Simulation summary

tetragonal Al2AsP (I-42d), temperature: 300 / PET-OMAD, anharmonic (SCPH), on a structure that the potential relaxed and DFT didn't / static ω_min in the supercell (SCPH, ML potential, T = 300 K) 56 cm⁻¹ / lowest static phonon frequency among unit-cell-doubling modes at 300 K from SCPH using a machine-learning interatomic potential 75 cm⁻¹ / static frequency of the lowest Γ-point optical phonon, if polar, at 300 K from SCPH with a machine-learned potential 100 cm⁻¹ / σ^A (300 K, SCPH, MLIP, incl. zero-point motion) 0.19 / SCPH phonon free energy at 300 K using a machine learning interatomic potential 11.9 meV per atom / minimum T with no imaginary phonon modes (SCPH + MLIP) 0.0 K